## Ge₃Si [P3m1], wavelength: 940, thickness: 600, diameter: 5, bias: 1.2, gap: HSE06, bands: hse06, shift: 0.2
a photodiode's simulation (drift-diffusion from r2SCAN and HSE06, with an input set by hand) results
remark: with an input set by hand
bandwidth (BW) as a photodiode: 160.24 GHz
quantum efficiency η at λ = 940 nm: 25 %
efficiency-bandwidth product: 40.46 GHz
saturation current density J_sat: 71374.1 A/cm²

## cadmium aluminum oxide (CdAl₂O₄) [R3̄], wavelength: 213, thickness: 1000, diameter: 30, bias: 2, gap: HSE06, bands: semilocal
a photodiode's simulation (drift-diffusion, with HSE06's gap and AMSET on r2SCAN's bands) results
bandwidth (BW) as a photodiode: 10.75 GHz
quantum efficiency η at λ = 213 nm: 100 %
efficiency-bandwidth product: 10.75 GHz
saturation current density J_sat: 802.4 A/cm²

## CuBS₂ [R3c]
a photodiode's simulation (drift-diffusion, with HSE06's gap and AMSET on r2SCAN's bands) results
bandwidth (BW) as a photodiode: 0.69 GHz
efficiency-bandwidth product: 0.69 GHz
saturation current density J_sat: 36.4 A/cm²
quantum efficiency η at λ = 355 nm: 100 %

## strontium lead telluride (SrPb₄Te₅) [Immm], wavelength: 850, thickness: 600, diameter: 5, bias: 1.2, gap: HSE06, bands: hse06
a photodiode's simulation (drift-diffusion, with HSE06's gap and carriers and r2SCAN+rVV10's spectrum) results
bandwidth (BW) as a photodiode: 39.25 GHz
quantum efficiency η at λ = 850 nm: 100 %
efficiency-bandwidth product: 39.25 GHz
saturation current density J_sat: 29976.9 A/cm²

## CsGeCl₃ [P2₁/c]
a photodiode's simulation (drift-diffusion, with HSE06's gap and AMSET on r2SCAN's bands) results
remark: for evenly absorbed light, since the calculation absorbs none
bandwidth (BW) as a photodiode: 3.29 GHz
saturation current density J_sat: 1237.3 A/cm²

## Li₁₀Au₃Zn₄GaAl₂As₁₀ [C2]
a photodiode's simulation (drift-diffusion, with HSE06's gap and AMSET on r2SCAN's bands) results
bandwidth (BW) as a photodiode: 22.05 GHz
efficiency-bandwidth product: 22.05 GHz
saturation current density J_sat: 2640.8 A/cm²
quantum efficiency η at λ = 780 nm: 100 %

## RhSbSe [Pbca], wavelength: 980, thickness: 1000, diameter: 20, bias: 1, gap: HSE06, bands: hse06
a photodiode's simulation (drift-diffusion, with HSE06's gap and carriers and r2SCAN's spectrum) results
remark: for evenly absorbed light, since the calculation absorbs none
bandwidth (BW) as a photodiode: 14.26 GHz
saturation current density J_sat: 2515.0 A/cm²

## Ba₃P₂S₈ [P2₁/c]
a photodiode's simulation (drift-diffusion, with HSE06's gap and AMSET on r2SCAN's bands) results
bandwidth (BW) as a photodiode: 0.83 GHz
efficiency-bandwidth product: 0.83 GHz
saturation current density J_sat: 52.0 A/cm²
quantum efficiency η at λ = 248 nm: 100 %

## ZnGa2SiAs4 [I-42m]
a photodiode's simulation (drift-diffusion, with HSE06's gap and carriers and r2SCAN's spectrum) results
remark: for evenly absorbed light, since the calculation absorbs none
bandwidth (BW) as a photodiode: 67.81 GHz
saturation current density J_sat: 28065.9 A/cm²

## calcium tin oxide (Ca₂SnO₄) [Pbam], wavelength: 193, thickness: 2000, diameter: 80, bias: 5, gap: HSE06, bands: semilocal
a photodiode's simulation (drift-diffusion, with HSE06's gap and AMSET on r2SCAN's bands) results
bandwidth (BW) as a photodiode: 6.35 GHz
quantum efficiency η at λ = 193 nm: 100 %
efficiency-bandwidth product: 6.35 GHz
saturation current density J_sat: 575.4 A/cm²

## La2ZnSnO6 [P21/c], wavelength: 193, thickness: 2000, diameter: 50, bias: 3, gap: HSE06, bands: semilocal
a photodiode's simulation (drift-diffusion, with HSE06's gap and AMSET on r2SCAN's bands) results
bandwidth (BW) as a photodiode: 3.48 GHz
quantum efficiency η at λ = 193 nm: 100 %
efficiency-bandwidth product: 3.48 GHz
saturation current density J_sat: 524.7 A/cm²

## barium strontium oxide (Ba₄SrO₅) [I4/m], wavelength: 248, thickness: 2000, diameter: 80, bias: 5, gap: HSE06, bands: semilocal
a photodiode's simulation (drift-diffusion, with HSE06's gap and AMSET on r2SCAN's bands) results
bandwidth (BW) as a photodiode: 1.66 GHz
quantum efficiency η at λ = 248 nm: 100 %
efficiency-bandwidth product: 1.66 GHz
saturation current density J_sat: 546.0 A/cm²

## K3Na(TeO3)2 [P-3]
a photodiode's simulation (drift-diffusion, with HSE06's gap and AMSET on r2SCAN's bands) results
bandwidth (BW) as a photodiode: 0.39 GHz
efficiency-bandwidth product: 0.39 GHz
saturation current density J_sat: 19.2 A/cm²
quantum efficiency η at λ = 248 nm: 100 %

## rubidium copper selenide (RbCuSe) [P6₃/mmc], wavelength: 980, thickness: 1500, diameter: 20, bias: 2, gap: HSE06, bands: hse06
a photodiode's simulation (drift-diffusion, with HSE06's gap and carriers and r2SCAN+rVV10's spectrum) results
remark: for evenly absorbed light, since the calculation absorbs none
bandwidth (BW) as a photodiode: 3.34 GHz
saturation current density J_sat: 418.8 A/cm²

## Y3O3N [R-3m], wavelength: 266, thickness: 1000, diameter: 30, bias: 2, gap: HSE06, bands: semilocal
a photodiode's simulation (drift-diffusion, with HSE06's gap and AMSET on r2SCAN's bands) results
bandwidth (BW) as a photodiode: 11.71 GHz
quantum efficiency η at λ = 266 nm: 100 %
efficiency-bandwidth product: 11.71 GHz
saturation current density J_sat: 1686.2 A/cm²

## La3In5O12 [Ia-3d], wavelength: 213, thickness: 1200, diameter: 40, bias: 3, gap: HSE06, bands: semilocal, shift: 0.72
a photodiode's simulation (drift-diffusion from r2SCAN and HSE06, with an input set by hand) results
remark: with an input set by hand
bandwidth (BW) as a photodiode: 12.11 GHz
quantum efficiency η at λ = 213 nm: 100 %
efficiency-bandwidth product: 12.11 GHz
saturation current density J_sat: 1995.8 A/cm²

## strontium tin sulfide (Sr₃SnS₄) [R3m], wavelength: 580, thickness: 500, diameter: 5, bias: 0, gap: HSE06, bands: semilocal
a photodiode's simulation (drift-diffusion, with HSE06's gap and AMSET on r2SCAN's bands) results
bandwidth (BW) as a photodiode: 20.65 GHz
quantum efficiency η at λ = 580 nm: 99 %
efficiency-bandwidth product: 20.51 GHz
saturation current density J_sat: 2875.0 A/cm²

## BaInP₂N₅ [P2₁2₁2₁], wavelength: 248, thickness: 2000, diameter: 50, bias: 3, gap: HSE06, bands: semilocal
a photodiode's simulation (drift-diffusion, with HSE06's gap and AMSET on r2SCAN's bands) results
bandwidth (BW) as a photodiode: 2.08 GHz
quantum efficiency η at λ = 248 nm: 100 %
efficiency-bandwidth product: 2.08 GHz
saturation current density J_sat: 164.3 A/cm²

## rhombohedral GeSe, wavelength: 940, thickness: 800, diameter: 10, bias: 2.8, gap: HSE06, bands: hse06
a photodiode's simulation (drift-diffusion, with HSE06's gap and carriers and r2SCAN+rVV10's spectrum) results
bandwidth (BW) as a photodiode: 25.92 GHz
quantum efficiency η at λ = 940 nm: 100 %
efficiency-bandwidth product: 25.92 GHz
saturation current density J_sat: 13067.0 A/cm²

## Y₂TeO₆ [P321], wavelength: 193, thickness: 1000, diameter: 30, bias: 2, gap: HSE06, bands: semilocal
a photodiode's simulation (drift-diffusion, with HSE06's gap and AMSET on r2SCAN's bands) results
bandwidth (BW) as a photodiode: 5.22 GHz
quantum efficiency η at λ = 193 nm: 100 %
efficiency-bandwidth product: 5.22 GHz
saturation current density J_sat: 909.3 A/cm²

## MgIn2O4 [R3m]
a photodiode's simulation (drift-diffusion, with HSE06's gap and AMSET on r2SCAN's bands) results
bandwidth (BW) as a photodiode: 16.53 GHz
efficiency-bandwidth product: 16.53 GHz
saturation current density J_sat: 1453.7 A/cm²
quantum efficiency η at λ = 266 nm: 100 %

## Cd2SnSiAs4 [I-4], wavelength: 850, thickness: 800, diameter: 10, bias: 2.8, gap: HSE06, bands: hse06
a photodiode's simulation (drift-diffusion, with HSE06's gap and carriers and r2SCAN+rVV10's spectrum) results
bandwidth (BW) as a photodiode: 70.37 GHz
quantum efficiency η at λ = 850 nm: 94 %
efficiency-bandwidth product: 65.84 GHz
saturation current density J_sat: 25996.3 A/cm²

## RbZnInAs2 [Pnma], wavelength: 940, thickness: 600, diameter: 5, bias: 1.2, gap: HSE06, bands: hse06
a photodiode's simulation (drift-diffusion, with HSE06's gap and carriers and r2SCAN's spectrum) results
bandwidth (BW) as a photodiode: 46.57 GHz
quantum efficiency η at λ = 940 nm: 79 %
efficiency-bandwidth product: 36.84 GHz
saturation current density J_sat: 17720.2 A/cm²

## As₂TeO₈ [P2₁/c], wavelength: 266, thickness: 1200, diameter: 40, bias: 3, gap: HSE06, bands: semilocal
a photodiode's simulation (drift-diffusion, with HSE06's gap and AMSET on r2SCAN's bands) results
bandwidth (BW) as a photodiode: 11.86 GHz
quantum efficiency η at λ = 266 nm: 100 %
efficiency-bandwidth product: 11.86 GHz
saturation current density J_sat: 1178.5 A/cm²

## mercury zinc telluride (HgZn₂Te₃) [Imm2], wavelength: 670, thickness: 2500, diameter: 30, bias: 5, gap: HSE06, bands: semilocal
a photodiode's simulation (drift-diffusion, with HSE06's gap and AMSET on r2SCAN's bands) results
bandwidth (BW) as a photodiode: 17.57 GHz
quantum efficiency η at λ = 670 nm: 100 %
efficiency-bandwidth product: 17.57 GHz
saturation current density J_sat: 1607.6 A/cm²

## MgGa₂Te₂Se₂ [C2], wavelength: 430, thickness: 400, diameter: 20, bias: 0.8, gap: HSE06, bands: semilocal
a photodiode's simulation (drift-diffusion, with HSE06's gap and AMSET on r2SCAN's bands) results
bandwidth (BW) as a photodiode: 36.11 GHz
quantum efficiency η at λ = 430 nm: 100 %
efficiency-bandwidth product: 35.99 GHz
saturation current density J_sat: 6130.4 A/cm²

## Cd₄SnGe₂SiAs₈ [P1]
a photodiode's simulation (drift-diffusion, with HSE06's gap and carriers and r2SCAN+rVV10's spectrum) results
bandwidth (BW) as a photodiode: 95.54 GHz
efficiency-bandwidth product: 92.03 GHz
saturation current density J_sat: 33809.6 A/cm²
quantum efficiency η at λ = 850 nm: 96 %

## Zn₆Ge₅SiAs₁₂ [C2]
a photodiode's simulation (drift-diffusion, with HSE06's gap and AMSET on r2SCAN's bands) results
bandwidth (BW) as a photodiode: 151.15 GHz
efficiency-bandwidth product: 143.40 GHz
saturation current density J_sat: 28272.7 A/cm²
quantum efficiency η at λ = 630 nm: 95 %

## Si11As4 [F-43m], wavelength: 850, thickness: 600, diameter: 5, bias: 1.2, gap: HSE06, bands: hse06, electron mobility: 1000, hole mobility: 120
a photodiode's simulation (drift-diffusion from r2SCAN and HSE06, with an input set by hand) results
remark: with an input set by hand
bandwidth (BW) as a photodiode: 38.53 GHz
quantum efficiency η at λ = 850 nm: 68 %
efficiency-bandwidth product: 26.06 GHz
saturation current density J_sat: 14050.8 A/cm²

## ZrGeO₄ [Cmmm], wavelength: 193, thickness: 1200, diameter: 40, bias: 3, gap: HSE06, bands: semilocal
a photodiode's simulation (drift-diffusion, with HSE06's gap and AMSET on r2SCAN's bands) results
bandwidth (BW) as a photodiode: 11.68 GHz
quantum efficiency η at λ = 193 nm: 100 %
efficiency-bandwidth product: 11.68 GHz
saturation current density J_sat: 2677.2 A/cm²

## monoclinic HfO2 [P21/c], wavelength: 213, thickness: 1200, diameter: 40, bias: 3, gap: HSE06, bands: hse06
a photodiode's simulation (drift-diffusion, with HSE06's gap and carriers and r2SCAN's spectrum) results
bandwidth (BW) as a photodiode: 4.85 GHz
quantum efficiency η at λ = 213 nm: 88 %
efficiency-bandwidth product: 4.28 GHz
saturation current density J_sat: 2207.8 A/cm²

## bismuth tin sulfide (Bi₂SnS₄) [P6₃mc], wavelength: 940, thickness: 800, diameter: 10, bias: 2.8, gap: HSE06, bands: hse06
a photodiode's simulation (drift-diffusion, with HSE06's gap and carriers and r2SCAN+rVV10's spectrum) results
bandwidth (BW) as a photodiode: 11.13 GHz
quantum efficiency η at λ = 940 nm: 98 %
efficiency-bandwidth product: 10.95 GHz
saturation current density J_sat: 13613.6 A/cm²